DFT results

According to hybrid DFT (HSE06), Fe_Ba in rhombohedral barium titanium oxide has a Fe–O nearest-neighbour bond length for charge +2 of 1.80 Å, an off-centre displacement of the Fe atom at charge +2 of 1.37 Å, a Fe–O nearest-neighbour bond length for charge +1 of 1.85 Å, an off-centre displacement of the Fe atom at charge +1 of 1.44 Å, a Fe–O nearest-neighbour bond length for charge 0 of 2.05 Å and an off-centre displacement of the Fe atom at charge 0 of 1.12 Å.